Task: estimate the DFT (PBE) result for ordered In0.5Al0.5N (space group Pmc2_1) (+1.6% biaxial strain parallel to (001)).
Answer: longest Al bond length in the first coordination shell 1.969 Å and strain along the (001) plane normal -0.941 %

Q: What does DFT (LDA) give for O8SiTi3 (space group R-3)?
A: The calculated smallest direct gap is 2.065 eV.